{"formula": "zinc-blende SiGe", "sg": "F-43m, cubic", "case": "vacancy–oxygen complex (Va_Ge–O_i), an ordered alloy, net spin 0 μB at charge 0 and 1 μB at charge -1, in a metastable form at charge -1", "xc": "r²SCAN", "remark": "such values missed their lab check", "lattice relaxation energy in charge state 0, starting from the relaxed structure of charge state -1 [eV]": 0.11, "Huang–Rhys factor in charge state 0, starting from the geometry of charge state -1": 9.0, "effective vibrational energy ħΩ of the charge 0 state along the 0/-1 configuration coordinate [meV]": 12, "lattice relaxation energy in charge state -1, starting from the relaxed structure of charge state 0 [eV]": 0.12, "Huang–Rhys factor in charge state -1, starting from the geometry of charge state 0": 9.4, "effective vibrational energy ħΩ of the charge -1 state along the 0/-1 configuration coordinate [meV]": 13}
{"formula": "formation of Ga(CH3CH)(C2H5)2 and CH4 from Ga(C2H5)3 and CH3 via gas-phase abstraction", "xc": "transition-state theory with Eckart tunneling on PW6B95-D3(BJ)//ωB97X-D3(BJ)", "common logarithm of the high-pressure limiting rate coefficient in cm³ molecule⁻¹ s⁻¹ at 100 °C": -16.0, "common logarithm of the high-pressure limiting rate coefficient in cm³ molecule⁻¹ s⁻¹ at 200 °C": -15.3, "common logarithm of the high-pressure limiting rate coefficient in cm³ molecule⁻¹ s⁻¹ at 300 °C": -14.8, "common logarithm of the high-pressure limiting rate coefficient in cm³ molecule⁻¹ s⁻¹ at 400 °C": -14.5}
{"formula": "Cl-doped amorphous In-Ga-O (one Cl_O, In:Ga = 3:1)", "case": "at an O site originally bonded to In at 2.06 Å, In at 2.07 Å, In at 2.10 Å", "xc": "DD-PBE0", "remark": "a learned potential made the glass; not checked against measurements; one site in one model", "Fermi level, counted upwards from the conduction band minimum, at which the ion takes two electrons and parts into a neutral O vacancy and a distant ion (charge +1) [eV]": 0.81}
{"formula": "reaction Ru(C2H5)Cp(CO)2* → Ru(C2H5)Cp(CO)* + CO* on Ru(0001) precovered with 10.1 O per nm²", "case": "1.59 nm² cell", "xc": "RPBE//rev-vdW-DF2", "E_TS(covered) − E_TS(clean), both relative to the gas phase [eV]": 2.02}
{"formula": "reaction Si3H8* → SiH3SiHSiH3* + H* on Si-terminated IrSi(011) (axes b < a < c) precovered with 4.4 PF3 per nm²", "case": "1.57 nm² cell", "xc": "harmonic transition-state theory on RPBE//rev-vdW-DF2", "remark": "an adsorbate has partly split", "log10 of the reverse reaction rate per site in s⁻¹ at unit coverages and 300 °C": -0.5}
{"formula": "4H-silicon carbide", "sg": "P63mc, hexagonal", "case": "aluminum–phosphorus complex (Al_Si–P_Si), 4H polytype, charge 0, C1 symmetry, atom: the defect's P, with 4 C as neighbours", "xc": "HSE06 at r2SCAN's lattice", "largest wavenumber from the one-atom partial Hessian (rest of the lattice frozen) [cm⁻¹]": 549}
{"formula": "silicon-rich hydrogenated amorphous silicon nitride (SiN:H) with 13% H (modelled as Si52N56H16)", "case": "reaction Si-H + H2 → Si-H + H2 of one molecule with one Si-H bond, at one 1.49 Å bond picked for a low transition state, with the attacked Si bonded to 1 H, 2 N and 1 Si, and the leaving H to 1 Si", "xc": "PBE0-D3(BJ) on r2SCAN+rVV10 geometries", "remark": "not checked against measurements; the glass is a bond-switching model", "insertion energy of the intact molecule from the gas phase to a site beside the bond in the empty glass [eV]": -0.15}
{"formula": "Sr/Ge co-substituted AlN in the layered hexagonal phase, kept flat, with cation-site fractions of 8.33% and 8.33%, respectively", "case": "stress-free, one quasi-random Al40Sr4Ge4N48 cell", "xc": "r2SCAN+rVV10", "ECN of N": 4.1, "mean bond length at N sites [Å]": 1.959}
{"formula": "the reaction Co(iPr-dad)2* → Co(iPr-dad)* + iPr-dad* on Co/Si-terminated CoSi(100) precovered with 15.4 Si per nm²", "case": "1.56 nm² cell, iPr-dad: 1,4-diisopropyl-1,4-diazabutadiene", "xc": "harmonic transition-state theory on optB88-vdW//rev-vdW-DF2", "remark": "the same calculation in rev-vdW-DF2 missed its lab check on clean surfaces' barriers; the barrier may be far too high, as the path may not begin at the reactant's lowest pose; the surface itself rearranges; the layer is metastable; only an estimate, as no saddle converged", "log10 of the reaction probability per incident gas molecule at 300 °C": 0.0}
{"formula": "β-phase Ga2O3 (010) facet with a hydroxyl layer of 5.8 terminally bound and 5.8 bridge-bonded OH per nm²", "case": "N atom (in C6H18N3Zr; bonded to 2 C and Zr, and to Ga of the surface) of the adsorbed product of the step O-H* + Zr(NMe2)4 → O-Zr(NMe2)3* + HNMe2, coverage 0.73 per nm²", "xc": "PBEsol ΔSCF on r2SCAN+rVV10 geometries", "remark": "not checked against measurements; the product may have lower forms", "ΔE_b(N 1s) vs. gas-phase Zr[N(CH3)2]4 (N bonded to 2 C and Zr) [eV]": -0.22}
{"formula": "amorphous CaMgSi2O6", "case": "reaction Ca-O + HF → Ca-F + H-O of one molecule with one Ca-O bond, lowest found in a search over such bonds", "xc": "r2SCAN+rVV10", "remark": "this method missed its lab check on reaction energies; a learned potential made the glass; the search is unsure in glasses with a metal", "energy of reaction from the separated gas molecule and glass, negative when energetically favored [eV]": -1.90}
{"formula": "hafnium silicate", "sg": "I41/amd, tetragonal", "case": "phosphorus–titanium complex (P_Si–Ti_Hf), charge -3, spin 1, about C1 symmetry, nucleus: O with 1 Si at 1.60 Å, 1 Ti at 2.10 Å and 1 Hf at 2.13 Å, 2.1 Å from the atom with the most spin", "xc": "r2SCAN on HSE06 geometries", "remark": "in a test radical the isotropic part was over 25% off the all-electron value", "¹⁷O hyperfine coupling (A_xx + A_yy + A_zz)/3 [MHz]": 2.61, "anisotropic ¹⁷O hyperfine coupling constant b (A∥ = a + 2b) [MHz]": -0.04}